Simulation summary

Task: estimate the RPBE result for Ti diffusion along the Σ5 (310)[001] symmetric tilt grain boundary in fcc Al (remark: the same calculation in r2SCAN missed its lab check; may depend on the cell's width).
Answer: migration barrier of the pair of substitutional Ti and a vacancy on Al sites (along [1-30]) 1.12 eV